| Crystal | Case | Functional | Remark | Nuclear quadrupole coupling constant C_Q of ¹⁷O [MHz] |
|---|---|---|---|---|
| amorphous In-Zn oxide (In:Zn = 1:1) | O atom (bonded to 3 In and 1 Zn; 2.40 Å from the defect) at interstitial H (charge +1; as a hydroxyl; nearest metals In at 2.6 Å, In at 2.7 Å, In at 2.7 Å, In at 2.8 Å and In at 2.9 Å) | LAK on r²SCAN geometries | such values missed their lab check; a learned potential made the glass | -1.78 |